Crystal  Case  Theory  Remark  Shortest S-Ru distance [Å]  Bader charge of the S solute [e]  Voronoi volume of the S solute [Å³]
S interstitial solute at the 70° (10 $\bar{6}$ $\bar{4}$ 1)/(8 $\bar{6}$ $\bar{2}$ $\bar{9}$) asymmetric GB in hcp-Ru  site ranked 2 of 76 by stability with a machine-learned interatomic potential (1 = most stable), 0.99 solute atoms/nm²  r2SCAN  the solute changed the boundary's structure  2.20  -0.56  13.1